Calculated properties

Q: What does r2SCAN+rVV10 give for In₃GaS₄ (Pm, #6)?
A: The atomic volume is 22.9 Å³ per atom.

Q: What does HSE06 give for Zn₂P₂O₇ (C2, #5)?
A: The theoretical VBM–CBM gap is 6.00 eV.

Q: What does r2SCAN+U give for CrMoO₃ (R3c, #161)?
A: The elastic shear modulus is 87 GPa and the E is 231 GPa.

Task: estimate the r2SCAN result for LiLa2O2(AsO4) (P-1).
Answer: bulk modulus K 103 GPa